rVV10 gives C2 N2 Se1 (#64) (remark: without LO-TO splitting) a highest zone-center phonon frequency of 2180 cm⁻¹.
MACE-MPA-0 (machine-learned potential) gives Co2 Ni2 Ru3 (#12) (remark: without LO-TO splitting) a highest zone-center phonon frequency of 221 cm⁻¹.
MACE-MPA-0 (machine-learned potential) predicts that Ti3SbO2 (P-3m1) (remark: without LO-TO splitting) has a highest zone-center phonon frequency of 354 cm⁻¹.
MACE-MPA-0 (machine-learned potential) gives K1 La1 O6 Zr2 (#38) (remark: without LO-TO splitting) a highest zone-center phonon frequency of 753 cm⁻¹.
LDA predicts that ordered In0.2Al0.8Sb0.4As0.6 (#119) (remark: without LO-TO splitting) has a highest zone-center phonon frequency of 364 cm⁻¹.
r2SCAN gives Co3 Fe2 Ni2 Pt1 (#65) (remark: without LO-TO splitting) a highest zone-center phonon frequency of 277 cm⁻¹.
PET-OMat-S (machine-learned potential) gives Al1 Mg2 Y3 (#164) (remark: without LO-TO splitting) a highest zone-center phonon frequency of 234 cm⁻¹.
PET-MAD-S 1.6 (machine-learned potential) predicts that La5 Lu1 Sb6 (#12) (remark: without LO-TO splitting) has a highest zone-center phonon frequency of 131 cm⁻¹.